Simulation summary

Fe2RuGa (space group F-43m) / r2SCAN / position of the reflectivity dip: 480 nm / dip reflectance: 50 %
Sn4Zn3PdSr2 (space group P-4m2) / r2SCAN / position of the reflectivity dip: 610 nm / dip reflectance: 48 %
Co2TmGe2 (space group I4/mmm) / r2SCAN / position of the reflectivity dip: 550 nm / dip reflectance: 41 %
VNi2Al5 (space group I4/mmm) / r2SCAN / position of the reflectivity dip: 410 nm / dip reflectance: 46 %